- alpha-Al2O3 (R-3c), Mo on Al's site, net spin 3 μB at charge 0 and 2 μB at charge -1: HISS (remark: a lower electronic state was found; such values missed their lab check) vertical emission energy if radiative (electron capture at charge 0) 0.91 eV, vertical photoionization energy (electron release from charge -1) 3.36 eV, vertical emission energy if radiative (hole capture at charge -1) 6.08 eV, vertical photoionization energy (hole release from charge 0) 8.54 eV
- BiSbTe3 (P2/m), substitutional Au on the Sb site (AuSb), ordered phase of the alloy: r2SCAN+rVV10 distance from the Au atom to its nearest neighbour, Te (charge -2) 2.65 Å, displacement of the Au atom from the lattice site (charge -2) 1.32 Å
- mono-H-terminated Ge(100)-(2×1) (one H bonded to each dimer atom) following adsorption of 0.8 HCl per nm², 1.28 nm² slab cell: r2SCAN+rVV10 (remark: a rebuilt layer, which a real surface needn't reach; from a provisional projection) mean ICOHP of the intact back bonds to Ge before the modification (surface Ge bonded to 1 Cl of the added atoms) -5.08 eV, mean ICOHP of the intact back bonds to Ge after the modification (surface Ge bonded to 1 Cl of the added atoms) -5.02 eV
- Ti (P6_3/mmc), Ni hopping between interstitial positions: optB86b-vdW on r2SCAN geometries (remark: the same calculation in r2SCAN missed its lab check) energy of the highest saddle above the substitutional guest 1.38 eV
- wurtzite ZnO (P6_3mc), F-Ag pair (FO–AgZn), charge +1, spin 1/2, about Cs symmetry, nucleus: Zn with 4 O at 1.96 to 1.98 Å, 3.53 Å from the atom with the most spin: DD-PBE0 on HSE06 geometries (remark: the isotropic part lacks core polarization) isotropic ⁶⁷Zn hyperfine coupling a -4.68 MHz, axial ⁶⁷Zn hyperfine coupling b (A∥ = a + 2b) 0.92 MHz
- Si0.5Ge0.5(001)-(2×1) at the Si in-plane lattice parameter (ε = −2.0%), otherwise clean, reaction SH* → S* + H* (decomposition of an adsorbed fragment; the group's H moves to a surface Si atom that is two bonds from its site) at the two atoms of one dimer (Si-SH and Si-H), in-plane supercell area 2.36 nm²: transition-state theory on RPBE//r2SCAN+rVV10 (remark: r2SCAN+rVV10 missed its lab check on barriers; one random arrangement of the alloy; the reference surface relaxed to a lower form) log10 of the rate constant of crossing the barrier in s⁻¹ (400 °C) 8.4, log10 of the rate constant of crossing the barrier in s⁻¹ (600 °C) 9.3, log10 of the rate constant of crossing the barrier in s⁻¹ (800 °C) 9.9, log10 of the rate constant of crossing the barrier in s⁻¹ (1000 °C) 10.3
- zinc blende GaP, substitutional Li on the Ga site (LiGa), charge -1, spin 1/2, about C3v symmetry, nucleus: Ga with 4 P at 2.34 to 2.38 Å, 2.34 Å from the atom with the most spin, mean of 3 alike: HSE net spin on the atom (in its Voronoi cell) 0.003 electrons, net s spin on the atom (in its PAW sphere) -0.004 electrons, net p spin on the atom (in its PAW sphere) -0.003 electrons, net d spin on the atom (in its PAW sphere) 0.010 electrons
- reaction Ni(CH3CH(CH3)NCHCHNC(CH3)CH3)* → Ni* + CH3CH(CH3)NCHCHNC(CH3)CH3* on Ni/Si-terminated NiSi(010) (axes b < a < c): RPBE//rev-vdW-DF2 (remark: may include a sideways shift of the top layer, which this method favours; only an estimate, as no saddle converged) activation barrier from the adsorbed reactant 0.81 eV
- the reaction CNH2* → CNH* + H* on Al/Ru-terminated RuAl(110): RPBE//rev-vdW-DF2 activation barrier from the adsorbed reactant 1.41 eV
- HfO2 (Pca21), F on O's site next to Sc on Hf's site, charge +1, spin 1/2, on the O site with 3 Hf at a mean 2.10 Å, about C1 symmetry, nucleus: F with 1 Sc at 2.15 Å, 2 Hf at 2.24 to 2.26 Å and 1 O at 2.47 Å, part of the defect, 2.96 Å from the atom with the most spin: r2SCAN on HSE06 geometries (remark: a lower, rearranged state exists; the electron may be partly the host's own; in a test radical the isotropic part was over 25% off the all-electron value) isotropic ¹⁹F hyperfine coupling a -2.45 MHz, axial ¹⁹F hyperfine coupling b (A∥ = a + 2b) 1.44 MHz
- Ti(N(CH3)2)2Cl2 adsorbed on Si-terminated C54-TiSi2(111) precovered with 3.7 N(CH3)2 per nm², slab cell with a surface area of 1.36 nm²: RPBE//rev-vdW-DF2 (remark: the same calculation in rev-vdW-DF2 missed its lab check on clean surfaces) adsorption energy (negative if bound) 0.21 eV
- reaction Si2H6* → 2 SiH3* on Si-terminated tetragonal WSi2(112) precovered with 14.5 Si per nm², slab cell with a surface area of 1.24 nm²: harmonic transition-state theory on r2SCAN+rVV10//rev-vdW-DF2 (remark: the same calculation in rev-vdW-DF2 missed its lab check on clean surfaces' barriers; the surface itself rearranges; the layer rearranges into a lower form than its reference; an adsorbed state may be short-lived; the search may have missed a lower arrangement of the layer) log10 of the forward rate constant in s⁻¹ (200 °C) 0.5, log10 of the forward rate constant in s⁻¹ (300 °C) 2.3, log10 of the forward rate constant in s⁻¹ (400 °C) 3.6